- Ru4RhNi (P3m1), (11-20) surface, 5.3 Å film: r2SCAN+rVV10 (remark: doubtful) computed E<sub>gap</sub> 0.00 eV
- cubic Sc<sub>3</sub>InO (scandium indium oxide) (Pm-3m, No. 221), neutral oxygen-site vacancy, 35 atoms per supercell: HSE06 N(E) within ~0.4 eV of E<sub>F</sub> 0.629 states/eV per atom
- monoclinic CuGaW<sub>2</sub>O<sub>8</sub> (copper gallium tungsten oxide) (C2/c, No. 15), neutral copper-site vacancy, 48 atoms per supercell: r2SCAN+D3(BJ) total spin moment m<sub>s</sub> of the cell 1 μB, max. atomic spin moment m<sub>s</sub> 0.321 μB
- Ti5AlPb2 (I4/mcm), (101) surface, 11.6 Å film: r²SCAN surface energy 1.62 J m⁻²
- Ge-III: PBEsol lattice parameter along the a axis 5.925 Å [experiment: a = 5.93, c = 6.98 Å (γ-Ge, tetragonal, decompressed from β-Ge)]
- trigonal ordered RbAl<sub>0.75</sub>In<sub>0.25</sub>BiH (P3m1, No. 156): HSE06 atomic volume 29.1 A^3/atom
- Mg-La-Pd-In compound Mg<sub>3</sub>La<sub>3</sub>PdIn<sub>2</sub>, (10-10) thin film, film thickness ~13 Å, plane indexed on the ordered lattice, Ga replacing the outermost In atoms: HSE06 N(E) within ~0.2 eV of E<sub>F</sub> 0.768 states/eV per atom
- monoclinic IrInO<sub>4</sub> (iridium indium oxide) (P2/c, No. 13), (001) surface plane, 7.9 Å thin film: SevenNet-l3i5 (machine-learned potential) surface energy 1.07 J m⁻²